Calculated properties

gas-phase reaction SiMe3(SiCl3) → SiMe3 + SiCl3 by r²SCAN-D4//PBE0-D3(BJ) -> bond dissociation enthalpy at 298 K 318.8 kJ/mol
a free-standing (110) film of 8 cation layers cut from polar orthorhombic (Pca21) ZrO2, polar axis c, at +1.5% biaxial strain, bare by r²SCAN+rVV10 (remark: not checked against measurements) -> polar displacement in the film's middle as a share of the bulk's (along the bulk's direction) 98 %, polar displacement of the cations relative to the anions in the film's middle (in-plane magnitude) 0.264 Å, polar displacement of the cations relative to the anions in the film's middle (out-of-plane magnitude) 0.000 Å
5L-WSe<sub>2</sub> in the AbA/CaC/AcA/CbC/BcB stacking configuration, sites labeled bottom to top, uppercase for anions and lowercase for cations by r²SCAN+rVV10 -> spacing between the facing atomic planes of layers 1 and 2 (from the bottom) 3.281 Å, spacing between the facing atomic planes of layers 2 and 3 (from the bottom) 3.260 Å, spacing between the facing atomic planes of layers 3 and 4 (from the bottom) 3.273 Å, spacing between the facing atomic planes of layers 4 and 5 (from the bottom) 3.266 Å
β-Ga<sub>2</sub>O<sub>3</sub>:Nb (C2/m, [Nb] = 9.5×10²⁰ cm⁻³, on 2.5% of Ga sites), ordered neutral dopants, site CN = 6 (O neighbors), undoped-host lattice (r2SCAN), site sym. m, w/o SOC by LAK on r²SCAN geometries (remark: not checked against measurements; dopant states pin the Fermi level, so the carrier count is an estimate) -> magnetic moment per dopant 1.38 μB, magnetic moment on Nb 1.08 μB, magnetic moment on Nb's neighbors 0.01 μB
rhodium thermal ALD on the Rh(111) surface by alternating RhCl3 and HCHO pulses, doses: 10 Pa for 2 s then 100 Pa for 10 s, with 5 s purges by a mean-field microkinetic model on RPBE//rev-vdW-DF2 (worse than guessing on published processes) (remark: this model missed its lab check; no growth of Rh; that may be false, as this functional puts deposition too far uphill) -> net Rh growth per cycle (100 °C) 0.027 atoms/nm²
freestanding (-111)-oriented monoclinic HfO<sub>2</sub> (P21/c) thin film with a thickness of 6 cation layers, Hf-site Lu doping at mid-thickness, 2 Lu and 1 vacant O site per 44 Å² of film, uncapped by one-shot HSE06 on r²SCAN+rVV10 orbitals and geometries (remark: not checked against measurements) -> solution energy (taking up bixbyite Lu2O3 and giving off monoclinic HfO2) 0.689 eV per Lu
dissociative attachment (e + CN → N + C⁻, gas phase), parent molecule: cyano radical by B2GP-PLYP-D3(BJ)//ωB97X-D3(BJ) (remark: not checked against measurements) -> thermochemical threshold energy at 0 K 6.28 eV
a-InGaZnO<sub>4</sub>, O atom (neighbours Ga at 1.79 Å (which has 4 O), In at 2.02 Å (5 O)), defect-free, melt-quenched sample 8, broadened by 1 eV, energy scale aligned to the experimental peak of ZnO by r²SCAN with a full core hole (remark: such values missed their lab check; a learned potential made the glass) -> onset of the O K-edge absorption (where the cross-section reaches 0.25 Mb) 531.08 eV, centroid of the O K-edge absorption (over 528 to 548 eV) 538.21 eV, peak energy of the O K-edge absorption (1st of 3 peaks) 533.2 eV, peak energy of the O K-edge absorption (2nd of 3 peaks) 535.7 eV, peak energy of the O K-edge absorption (3rd of 3 peaks) 545.6 eV
Si(111):H with one H on every atop site, band of the torsion of CH3 bonded to C (mixed with the Hf-N stretch of N bonded to two C and Hf; torsion of CH3 bonded to N; one mode per cell) at the reacting site after the step Si-H* + Hf(NEtMe)4 → Si-Hf(NEtMe)3* + HNEtMe, lateral cell size 1.2 nm² by PBEsol (remark: the product may have lower forms) -> harmonic wavenumber 287 cm-1
CuAl<sub>2</sub> (copper dialuminide) [I4/mcm], In dopant on a Cu site by r2SCAN (remark: not checked against measurements) -> formation energy relative to that of In's most stable site (extreme Cu-rich limit, where a native defect costs no energy) 1.89 eV, formation energy relative to that of In's most stable site (extreme Al-rich limit, where a native defect costs no energy) 0.56 eV, formation energy relative to that of In's most stable site (chemical potentials midway between their two extremes) 1.22 eV
4H-carborundum, complex formed by interstitial C and a H interstitial defect, polytype 4H, defect charge 0, total spin 1/2, point group close to Cs by HSE06 -> net spin on all the C atoms 0.82 electrons, net spin on all the H atoms 0.01 electrons, net spin on all the Si atoms 0.17 electrons
Ge(111):H (1 H per top Ge), etch step (*Ge)3GeH + H2O(g) → (*Ge)3Ge(OH) + H2(g) (H2O replacing H), periodic slab with a lateral area of 1.25 nm² by r²SCAN+rVV10 (remark: its k-points omit Γ, so the gap may be too wide) -> calculated gap of the thin slab with its surface states (before the step) 1.49 eV, calculated gap of the thin slab with its surface states (at the transition state) 1.49 eV, calculated gap of the thin slab with its surface states (after the step, with any gaseous product gone) 1.49 eV